DFT results

We ran optB88-vdW//rev-vdW-DF2 on c-CH2CH2CH2CHCH on RuAl(110) with mixed Al/Ru termination (remark: the same calculation in rev-vdW-DF2 missed its lab check on binding energies) and found that its adsorption free energy in the harmonic approximation at 200 °C and 10 Pa is -0.03 eV, its adsorption free energy in the harmonic approximation at 300 °C and 10 Pa is 0.24 eV and its adsorption free energy in the harmonic approximation at 400 °C and 10 Pa is 0.51 eV.